Computed values

- 4H-SiC (P63mc), Rh on Si's site, 4H polytype, charge 0, spin 1/2, on the hexagonal site of Si, about Cs symmetry, nucleus: Si with 4 C at 1.84 to 1.89 Å, 3.12 Å from the atom with the most spin, mean of 2 alike: r2SCAN on HSE06 geometries (remark: the isotropic part lacks core polarization) ²⁹Si Fermi contact term 11.7 MHz, anisotropic part b of the silicon-29 hyperfine interaction (where A∥ = a + 2b) -0.56 MHz
- c-Si, Te at a substitutional site next to In at a substitutional site (TeSi–InSi), charge 0, spin 1/2, about C3v symmetry, nucleus: Si with 4 Si at 2.35 to 2.36 Å, 5.77 Å from the atom with the most spin, mean of 6 alike: PBEsol on HSE06 geometries (remark: the cell is far too small for this state; the isotropic part lacks core polarization) ²⁹Si Fermi contact term -22.2 MHz, anisotropic part b of the silicon-29 hyperfine interaction (where A∥ = a + 2b) -0.27 MHz